Simulation summary

According to PBEsol, a Sb dopant on a Bi site in triclinic Pd3Bi2MnO8 in P-1, triclinic (1 of 4 replaced) has a substitution energy of 0.2 eV.

At the HSEsol level, the (110) surface of Ca2BiAs in P4/mmm (10.0 Å film) shows a work function of 3.9 eV.

At the BEEF-vdW level, the (001) surface of Mo2VO6 in P42/mnm (12.5 Å film) (remark: doubtful: the cell's symmetry or starting geometry may have kept it from a lower structure) shows a DOS within ~0.2 eV of E_F of 0.513 states/eV per atom, a spin polarisation in the vicinity of the Fermi level of 37.61 % and a maximum local spin moment of 1.394 μB.

At the PBEsol level, the (100) tetragonal HfPd4In3 surface in I4/mmm, tetragonal (d_slab = 6.9 Å) shows a DOS within ~0.2 eV of E_F of 0.447 states/eV per atom.

At the PBEsol level, the (001) monoclinic In2Sn surface in C2/m, monoclinic (d_slab = 19.5 Å) shows a work function of 4.0 eV.

At the HSE06 level, La5Ir2Sn in Fmmm shows a DOS within ~0.4 eV of E_F of 0.783 states/eV per atom.

According to r²SCAN+D4, a S dopant on a Se site in trigonal La3BiSe2 in P-3m1, trigonal (1 of 8 replaced) has a DOS within ~0.4 eV of E_F of 0.484 states/eV per atom.

At the r²SCAN+rVV10 level, the (010) monoclinic PbSn5Se6 surface in C2/m, monoclinic (d_slab = 6.3 Å) shows a work function of 4.3 eV.

At the r2SCAN level, P substituting for S (site 1 of 6) in Cd7HgS6Te2 in P3m1 (1 in 18) shows a substitution energy of 2.3 eV.

According to HSE12, orthorhombic RhPtPdSn in Pmmm, orthorhombic has a DOS within ~0.4 eV of E_F of 0.570 states/eV per atom.

According to HSE06, monoclinic Zr2Ti3Si4 in P21/c, monoclinic has a DOS within ~0.4 eV of E_F of 0.467 states/eV per atom.

According to HSE06, Rh2NiAl4 in R-3m has a DOS within ~0.2 eV of E_F of 0.227 states/eV per atom.

At the r2SCAN level, orthorhombic HfSc2PdCu2Zn3 in Amm2, orthorhombic (remark: doubtful: it includes the strain energy of another functional's geometry) shows an energy of mixing ΔE_mix (reference states: Hf3PdCu2Zn3 and Sc3PdCu2Zn3, both in space group P-62m) of 2.518 meV/atom.

According to r2SCAN, monoclinic Sc7SnO12 in C2, monoclinic (large pair separation) has an E(pair) − E(isolated defects) of -1.054 eV.

According to r2SCAN, face-centered cubic iridium has a DOS within ~0.2 eV of E_F of 0.878 states/eV per atom and a ⟨v_F⟩ of 8.159 10⁵ m/s.

According to r2SCAN, the (11-20) rhombohedral CdAlSbSe surface in R3m, rhombohedral (d_slab = 6.5 Å) has an EA of 4.2 eV.

According to r²SCAN+D3(BJ), the (110) monoclinic HgZn2S3 surface in P21, monoclinic (d_slab = 7.6 Å) has an EA of 4.0 eV.

According to PBEsol, the (110) cubic MnPtCuAl surface in F-43m, cubic (d_slab = 10.6 Å) has an E_surf of 1.7 J m⁻².

According to PBEsol, a (110) thin film of GdHg (roughly 13 Å in thickness, outermost Gd sites occupied by Mn) has an average nearest-neighbor distance of 2.970 Å, a height difference Δz between the highest and lowest atoms of 10.15 Å and a distance from a substituted site to the nearest host atom in the film of 2.790 Å.

At the optB88-vdW level, orthorhombic CaPd3Si2 in Imm2, orthorhombic shows a DOS within ~0.4 eV of E_F of 0.371 states/eV per atom.

At the HSE06 level, Ga substituting for B (site 1 of 2) in InAl3B2As6 in P1 (1 in 8) shows a calculated maximum bandgap in the neighbourhood of the Fermi energy of 0.682 eV and a calculated energy separation between the highest filled and lowest empty states of 0.682 eV.

At the r2SCAN level, tetragonal MnAl (manganese aluminum) in P4/mmm, tetragonal shows a DOS within ~0.4 eV of E_F of 0.505 states/eV per atom, a spin polarisation in the vicinity of the Fermi level of -44.48 % and a maximum local spin moment of 2.640 μB. When MnAl (τ, P4/mmm) is measured, the ordered moment is 1.94 μB (for Mn).

According to r2SCAN, tetragonal Y3ScPt12 in P4/mmm, tetragonal has a lattice parameter along the a axis of 4.073 Å and a cell parameter along the c axis of 16.27 Å.

According to HSE12s, the (10-10) hexagonal Cd3S2Se surface in P63mc, hexagonal (d_slab = 10.9 Å) has a calculated direct band gap of 2.205 eV.

According to r²SCAN+rVV10, the (110) surface of SrCa3Ge2 in Pmc21 (8.5 Å film) has an ionization potential of 2.6 eV.

According to MACE-MPA-0 (machine-learned potential), an As dopant on a Si site in orthorhombic Hf2PdSi2 in Immm, orthorhombic (1 of 16 replaced) has a substitution energy of 0.5 eV.

According to LDA, the (100) tetragonal CrFe3Ir4 surface in I4/mmm, tetragonal (d_slab = 3.7 Å) (remark: doubtful) has a DOS within ~0.2 eV of E_F of 1.284 states/eV per atom, a spin polarisation in the vicinity of the Fermi level of -7.13 % and a maximum local spin moment of 2.631 μB.

According to HSE06, the (10-11) rhombohedral Ti7Sn4 surface in R-3m, rhombohedral (d_slab = 9.5 Å) has a DOS within ~0.2 eV of E_F of 0.633 states/eV per atom.

At the PBEsol level, a (010) thin film of BaMgF4 (barium magnesium fluoride) (roughly 7 Å in thickness, outermost F sites occupied by H) shows a calculated energy band gap of 3.2 eV.

According to PBEsol, the (10-10) hexagonal Ta2AgAl3 surface in P63/mmc, hexagonal (d_slab = 13.4 Å) has an E_surf of 2.2 J m⁻².

At the PBEsol level, As substituting for O (site 4 of 5) in Bi2Se3O10 in C2/c (1 in 20) shows a total spin magnetic moment of the cell of 1 μB.

At the LDA level, a neutral vacancy on the Ag sublattice in tetragonal SrAgAl6 in P4/mmm, tetragonal (relative to the pure elements, supercell of 32 atoms) (remark: doubtful: it includes the strain energy of another functional's geometry) shows an energy of formation of 1.5 eV.